## Hg3ZnTe4 [#121]
hybrid DFT (HSE06) results
calculated Eg: 0.5 eV

## C16H14Cl2Cu2N2O2 [#14]
hybrid DFT (HSE06) results
calculated Eg: 2.8 eV